DFT results

| crystal | symmetry | functional | result |
|---|---|---|---|
| BaSi6ON8 | Imm2, no. 44 | the RPA on formation and cohesion (on r2SCAN's orbitals) | RPA cohesive energy 5.79 eV/atom; random-phase-approximation (RPA) formation energy -1.47 eV/atom |
| Sr2ZnReO6(101) surface | I4/m, no. 87 | DFT (r2SCAN) | work function 2.95 eV |
| KHS3 | P21, no. 4 | hybrid DFT (HSE06) | computed lowest direct bandgap 2.91 eV |
| scandium carbodiimide | R-3c, no. 167 | DFT (r2SCAN) | average volume per atom 13.5 Å³/atom |
| orthorhombic SmVO3 | - | r2SCAN+U | modulus of elasticity in shear 86 GPa; Young's modulus (Y) 226 GPa |
| cubic K2TeBr6 | Fm-3m | r2SCAN+rVV10 | bulk elastic modulus 17 GPa |
| sodium metaphosphate | P-1, no. 2 | DFT (r2SCAN) | computed electronic band gap 6.03 eV |
| Mn7AuN2 | P4/mmm | DFT (r2SCAN) | average volume per atom 12.8 Å³/atom |